clean W(110), P atom (in C4H10O2P; bonded to 2 O and C, and to W of the surface) of reacted BuPO3H2 (split into C4H10O2P (on W) and OH (on W)), areal coverage of 0.67 per square nanometer by PBEsol ΔSCF on r²SCAN+rVV10 geometries (remark: not checked against measurements; other products may be lower) -> core-level P 2p3/2 binding-energy shift (relative to P bonded to 3 O and C in gaseous BuPO3H2, after adding the adsorbate-free surface's work function) -2.37 eV